Computed values

[r2SCAN meta-GGA] hexagonal ZrC2 (space group P6/mmm, #191), keeping the ZrB2 lattice: product of resistivity and electron mean free path in the ab plane = 6.712 10⁻¹⁶ Ω m², out-of-plane (c-axis) ρλ product = 8.779 10⁻¹⁶ Ω m²
[r2SCAN meta-GGA] tetragonal WMo2 (space group I4/mmm, #139): product of resistivity and electron mean free path in the ab plane = 7.331 10⁻¹⁶ Ω m², out-of-plane (c-axis) ρλ product = 6.709 10⁻¹⁶ Ω m²
[r2SCAN meta-GGA] hexagonal RuVN2 (space group P-6m2, #187), keeping the TaVN2 lattice: product of resistivity and electron mean free path in the ab plane = 8.233 10⁻¹⁶ Ω m², out-of-plane (c-axis) ρλ product = 6.703 10⁻¹⁶ Ω m²
[r2SCAN meta-GGA] hcp Ca (space group P63/mmc), started as hcp: product of resistivity and electron mean free path in the ab plane = 18.29 10⁻¹⁶ Ω m², out-of-plane (c-axis) ρλ product = 14.35 10⁻¹⁶ Ω m², energy relative to the face-centred cubic (fcc) structure = 6.47 meV atom⁻¹